First-principles data

r2SCAN+D3(BJ) gives triclinic C6H10Cl4N4Ni (#2) a V/N of 11.9 Å³/atom.

PET-OMat-S (machine-learned potential) gives cubic AgCr4MnSe8 (#216) (-0.8% (001) biaxial strain) a V/N of 21.6 Å³/atom.